Computed values

Formula; System; Functional; Remark; Transition level above valence band of amorphous SiO2 (-1/-2) [eV]; Transition level below conduction band of amorphous SiO2 (-1/-2) [eV]
germanium vacancy close to the interface between SiO2 and Si0.5Ge0.5(001) strained to the Si lattice constant; 3.7 Å deep in Si0.5Ge0.5 from interface 1, site coordinated by 1 Ge and 3 Si; HSE06 hybrid DFT; "one site in one model; this method missed its lab check"; 4.70; 2.77